- NbSi (Pnma): r2SCAN+rVV10 (remark: doubtful: it includes the strain energy of another functional's geometry) energy of formation -0.61 eV per atom